DFT results

crystal; symmetry; case; theory; remark; result
amorphous mixed oxide of indium, gallium and zinc in the atomic proportions 3:1:2; -; "interstitial H (charge 0; as H on metal; nearest metals Zn at 1.7 Å, In at 2.6 Å, In at 2.7 Å, Zn at 3.0 Å and Ga at 3.0 Å)"; HSE06 on r²SCAN geometries; "not checked against measurements; a learned potential made the glass; the structure isn't a minimum in HSE06; this form is never the stable one in HSE06"; "standard deviation of the whole ESR pattern from In, Ga and H hyperfine splittings 21.8 mT; standard deviation of the whole ESR pattern from In, Ga and H hyperfine splittings (without the nucleus that adds most) 10.3 mT; participation ratio of the spin (as a share of a cell of about 170 atoms) 0.030"
anatase TiO₂:Hf (1 Hf_Ti per 8 f.u.); -; vanishing stress tensor; HSE06 on r²SCAN+rVV10 geometries; "the same calculation in r2SCAN+rVV10 missed its lab check; these methods wrongly put other TiO2 phases below rutile"; energy relative to the rutile phase -90.9 meV per formula unit
N on O's site in amorphous In-Ga-Zn oxide (In:Ga:Zn = 1:1:2); -; at an O site originally bonded to Ga at 1.80 Å, Ga at 1.88 Å, Zn at 1.96 Å; HSE06 (relaxed in HSE06); "a learned potential made the glass; not checked against measurements, and a related check on crystals missed; the RPA puts such levels lower in energy; one site in one model"; transition level below conduction band (+1/-1) 1.19 eV
amorphous In-Zn oxide (In:Zn = 1:1); -; O atom (bonded to 2 In and 1 Zn at 2.07 to 2.27 Å), defect-free, quenched sample 3; LAK on r²SCAN geometries; "such values missed their lab check; a learned potential made the glass; the sign means little, as η is near 1"; quadrupole coupling C_Q of ¹⁷O -3.42 MHz
AlN(101̄0) passivated with one NH₂ group on every outermost Al and one H atom on every outermost N; -; "band of the bend of NH bonded to three Al (the lower in wavenumber of 2 such; 2 modes per cell) at the reacting site before the step N-H* + SiMe3(NMe2) → N-SiMe3* + HNMe2, cell covering 0.9 square nanometres"; r²SCAN+rVV10; not checked against measurements; infrared intensity (per cell, field normal to the surface) 0.4 km/mol
Ti(OMe)4 adsorbed on bare Rh(111); -; coverage 1.01 per nm², intact; r²SCAN+rVV10; "this method missed its lab check; counts from the monomer, though the vapour can be largely dimers"; adsorption energy (negative if bound) -2.54 eV
O vacancy with 2 N in place of 2 O beside it near the interface of amorphous Al2O3 on bixbyite In2O3(001); -; 0.0 Å from interface 1, on the bixbyite In₂O₃ side; HISS; "one site in one model; shallow levels aren't counted; includes a wider rearrangement of the stack"; "stable charge with the Fermi level at the VBM of bixbyite In2O3 4 e; stable charge with the Fermi level at the CBM of bixbyite In2O3 3 e"
bare Ru(0001); -; butylphosphonic acid adsorbed, 1.01 nm² cell, gas at 10 Pa; transition-state theory on optB88-vdW//r²SCAN+rVV10; not checked against measurements; log10 of the equilibrium fractional coverage by the intact molecule, ignoring reactions (250 °C) -0.2
cubic Y2O3; Ia-3; vacancy of O next to a vacancy of O, charge +1, spin 1/2, about C2 symmetry; PBEsol on HSE06 geometries; -; "net spin on all the O atoms 0.18 electrons; net spin on all the Y atoms 0.82 electrons"
a-InGaZnO₄ (low density, 5.53 g/cc); -; "In atom (bonded to 4 O; to 5 O without the defect; 2.79 Å from the defect) at an O vacancy holding two H (charge 0; as two H on metals; the missing O was bonded to 3 In and 1 Ga; nearest metals Ga at 1.9 Å, In at 2.3 Å, In at 2.4 Å, In at 2.8 Å and In at 3.6 Å)"; HSE06 on r²SCAN geometries; "such values missed their lab check, which had only other elements; a learned potential made the glass; includes a lasting rearrangement of the glass"; quadrupole coupling C_Q of ¹¹⁵In -231 MHz
extra Ba atom in amorphous fluorosilicate glass (SiOF) with 7% F; -; charge +2, Fermi level at the gap centre, ⟨lowest-energy site⟩ averaged over the simulation cells; DD-PBE0 on r²SCAN geometries; "not checked against measurements; the glass is a bond-switching model"; solution energy (against a free Ba atom) -5.84 eV
single Ti atom adsorbed on Co(0001); -; -; RPBE; the same calculation in r2SCAN+rVV10 missed its lab check on metal adatoms; adsorption energy from the free atom (negative if bound) -4.792 eV